DFT results

YCrPt6 in P4/mmm, Pd substituting for Pt (next to 8 Pt and 4 Y), 1 in 24 / r²SCAN / electronic density of states near the Fermi level (within about 0.4 eV) 0.897 states/eV per atom / spin polarization near the Fermi level 32.60 % / M_tot per cell 11.74 Bohr magnetons / maximum spin magnetic moment on a single atom 3.252 Bohr magnetons
cubic Ca3AlO in Pm-3m, Ta_Ca defect, on 1 of 24 sublattice sites / vdW-DF-cx+U (remark: doubtful) / electronic density of states near the Fermi level (within about 0.4 eV) 0.463 states/eV per atom
Ti3Ir2Si3 in Cmcm, Cu substituting for Ir, 1 in 12 / r²SCAN / electronic density of states near the Fermi level (within about 0.4 eV) 0.605 states/eV per atom
A15 V3Ge, Cr_Ge defect, on 1 of 8 sublattice sites / BLYP / electronic density of states near the Fermi level (within about 0.4 eV) 1.204 states/eV per atom
hexagonal Ta3AlC2 in P6_3/mmc, Mg_Al defect, with 25% magnesium / LDA / electronic density of states near the Fermi level (within about 0.4 eV) 0.298 states/eV per atom
trigonal V10Ge7 in P-31m / optPBE-vdW / electronic density of states near the Fermi level (within about 0.4 eV) 0.817 states/eV per atom
tetragonal Pd5AuCu2 in I4/mmm / r²SCAN / electronic density of states near the Fermi level (within about 0.4 eV) 0.830 states/eV per atom
Hf2ZrS4Te2 in P3m1 / SOGGA / electronic density of states near the Fermi level (within about 0.4 eV) 0.242 states/eV per atom
Zr3Ru4Ga in R-3m, neutral Ga-on-Ru antisite (14-fold site), 32-atom cell / HSE / electronic density of states near the Fermi level (within about 0.4 eV) 0.282 states/eV per atom
Pd5Al2 in C2/c / LDA (VWN) / electronic density of states near the Fermi level (within about 0.4 eV) 0.366 states/eV per atom
tetragonal La3Ti2N6 in I4/mmm / HSE / electronic density of states near the Fermi level (within about 0.4 eV) 0.198 states/eV per atom
NiAsS in P213 / BEEF-vdW / electronic density of states near the Fermi level (within about 0.4 eV) 0.520 states/eV per atom
rhombohedral LaYPS in R3m / r²SCAN+SOC / electronic density of states near the Fermi level (within about 0.4 eV) 0.319 states/eV per atom
cubic IrPtSi in F-43m, As_Si defect, on 1 of 8 sublattice sites / GGA-PBEsol / electronic density of states near the Fermi level (within about 0.4 eV) 0.295 states/eV per atom
tetragonal Sc2FeAg in P4/mmm, Ag_Sc^{×} defect, 32-atom simulation cell / r²SCAN / electronic density of states near the Fermi level (within about 0.4 eV) 0.505 states/eV per atom
AlB2-type manganese diboride in P6/mmm, Ge_Mn defect, on 1 of 8 sublattice sites / r²SCAN (remark: not the ground state) / electronic density of states near the Fermi level (within about 0.4 eV) 0.356 states/eV per atom / spin polarization near the Fermi level 47.97 % / maximum spin magnetic moment on a single atom 3.534 Bohr magnetons
hexagonal MgTa3B8 in P6/mmm, Va_Ta^{×} defect (site 2 of 2), 48-atom simulation cell / HSE12s+SOC / electronic density of states near the Fermi level (within about 0.4 eV) 0.208 states/eV per atom
orthorhombic CoNiAuCuN in Pmmm / LAK / electronic density of states near the Fermi level (within about 0.4 eV) 0.429 states/eV per atom / spin polarization near the Fermi level -52.43 % / maximum spin magnetic moment on a single atom 1.913 Bohr magnetons
tetragonal Zr2Pd9Ga in P4/mmm / r²SCAN+SOC / electronic density of states near the Fermi level (within about 0.4 eV) 0.306 states/eV per atom
Sc8Si3Te4Se in R-3m, neutral Sc vacancy (next to 3 Si and 3 Te), 32-atom cell / GGA-PBEsol / electronic density of states near the Fermi level (within about 0.4 eV) 0.375 states/eV per atom
trigonal WSi2C3 in P3m1, H_i^{×} defect, 24-atom simulation cell / LDA / electronic density of states near the Fermi level (within about 0.4 eV) 0.293 states/eV per atom
orthorhombic CaYRh4Ge4 in Cmmm, Co_Rh defect, on 1 of 12 sublattice sites / r²SCAN+rVV10 / electronic density of states near the Fermi level (within about 0.4 eV) 0.424 states/eV per atom
Chevrel-phase NaMo6Se8, Va_Se^{×} defect (next to 4 Mo), 30-atom simulation cell / GFN1-xTB (tight binding) / electronic density of states near the Fermi level (within about 0.4 eV) 0.740 states/eV per atom
InVCGe, sheet / WC / electronic density of states near the Fermi level (within about 0.4 eV) 0.546 states/eV per atom